Simulation summary

Crystal; System; Theory; Remark; Initial-state In 1s binding energy relative to the average for indium in the defect-free film [eV]; Initial-state In 1s core-level shift (CLS) from the same atom's binding energy in the pristine structure [eV]
low-density a-InGaZnO4 (ρ = 4.75 g/cm³); "In atom (neighbours O at 2.07, 2.10, 2.10 and 2.44 Å; H at 1.80 Å; nearest metal Ga at 3.05 Å; 1.8 Å from the defect) at interstitial H (charge -1; as H on metal; nearest metals In at 1.8 Å, Ga at 3.0 Å, Ga at 3.0 Å, In at 3.0 Å and Zn at 3.1 Å)"; r2SCAN; "not checked against measurements; a learned potential made the glass; usually not the lowest form at this charge; without the cell's charged background, about 0.2 eV higher per unit of positive charge; with the core hole its sign may differ"; -0.43; -0.82